crystal	functional	remark	result
Nb₃Al₂C(110) [P4₁32]/BN(110) [F4̄3m] interface	r²SCAN+rVV10	this method failed a lab check: work of separation	ideal work of separation (W_sep) 1.87 J/m²
Ta(110) on YAlO3(100) (orthorhombic perovskite structure)	r²SCAN+rVV10	this method failed a lab check: a work of adhesion's change between two substrates	separation work 1.95 J/m²; work of adhesion (capped at twice the metal surface energy) 1.95 J/m²; Young's contact angle 109 °
V(110) on top of Sr-terminated orthorhombic perovskite-type SrHfO₃(010)	r²SCAN+rVV10	this method failed a lab check: a work of adhesion's change between two substrates	separation work 1.50 J/m²; work of adhesion (capped at twice the metal surface energy) 1.50 J/m²; Young's contact angle 119 °
MoS₂(0001) [R3m]/CdBr₂(0001) [P6₃mc] [4H polytype] interface	r²SCAN+rVV10	-	ideal work of separation (W_sep) 0.25 J/m²; minimum distance across the interface d_min 3.48 angstrom; potential step due to the interface dipole 0.07 eV
Li₂S(111) [Fm3̄m]/Ag₂BaGeS₄(100) [I4̄2m] interface	r²SCAN+rVV10	-	ideal work of separation (W_sep) 0.32 J/m²; minimum distance across the interface d_min 2.41 angstrom; potential step due to the interface dipole -0.90 eV
Au(111) on V2C(111) (ζ-Fe2N structure)	r²SCAN+rVV10	-	separation work 2.83 J/m²; work of adhesion (capped at twice the metal surface energy) 2.45 J/m²; Young's contact angle 0 °; metal–substrate distance 1.55 angstrom
LaCu₂(0001) [P6/mmm]/Sb₂S₃(100) [Pnma] interface	r²SCAN+rVV10	this method failed a lab check: work of separation	ideal work of separation (W_sep) 2.69 J/m²
GaSb(110) [F4̄3m]/InGaAs₂(100) [P4̄m2] [zincblende (110)] interface	r²SCAN+rVV10	-	ideal work of adhesion 1.48 J/m²; closest atomic contact across the interface 2.44 angstrom; interface dipole barrier -0.17 eV
AlGaAs₂(112) [P4̄m2] [zincblende (110)]/SiGe(110) [F4̄3m] interface, lattice match 2	r²SCAN+rVV10	-	ideal work of adhesion 2.38 J/m²; closest atomic contact across the interface 2.38 angstrom; interface dipole barrier -0.39 eV
Ga(001) [Cmce]/Sr₃GaN₃(0001) [P6₃/m] interface	r²SCAN+rVV10	this method failed a lab check: work of separation	ideal work of separation (W_sep) 1.64 J/m²
P21/m TaSe3(10-2) on R-3m LaCuO2(01-12)	r²SCAN+rVV10	this method failed a lab check: work of separation	ideal work of separation (W_sep) 0.23 J/m²
YSi₂(101̄0) [P6/mmm]/In₂O₃(110) [Ia3̄] interface	r²SCAN+rVV10	this method failed a lab check: work of separation	ideal work of separation (W_sep) 1.90 J/m²
Au(111) [Fm3̄m]/HfW₂(111) [Fd3̄m] interface	r²SCAN+rVV10	-	ideal work of separation (W_sep) 4.40 J/m²; minimum distance across the interface d_min 2.68 angstrom; Φ(Au) − Φ(HfW₂) 0.09 eV
BaTiO₃(112̄0) [R3m]/CuAlSe₂(110) [I4̄2d] interface	r²SCAN+rVV10	-	ideal work of separation (W_sep) 1.33 J/m²; minimum distance across the interface d_min 1.77 angstrom; potential step due to the interface dipole -1.64 eV
MgPd(100) [Pm3̄m]/TaC(100) [Fm3̄m] interface	r²SCAN+rVV10	-	ideal work of separation (W_sep) 3.32 J/m²; minimum distance across the interface d_min 2.08 angstrom; Φ(MgPd) − Φ(TaC) 0.93 eV
Cr₅B₃(001) [I4/mcm]/WO₃(001) [P4/nmm] interface	r²SCAN+rVV10	this method failed a lab check: work of separation	ideal work of separation (W_sep) 3.18 J/m²